Computed values

Al$_2$O$_3$/GaN(0001), O atom (bonded to 3 Al at 1.76 to 1.87 Å; 1.9 Å from the defect's centre; 3.9 Å into the amorphous Al2O3 from the interface at the Ga face (0001) of GaN) at an O vacancy (charge 0; 2.7 Å into the amorphous Al2O3 from the interface at the Ga face (0001) of GaN) in a stack
functional: r²SCAN ΔSCF on HSE06 geometries
remark: atoms' shifts narrowly missed their lab check; one small model of the interface; the glass has partly ordered
core-level O 1s binding-energy shift (relative to the mean line inside the amorphous Al2O3 without the defect): 0.05 eV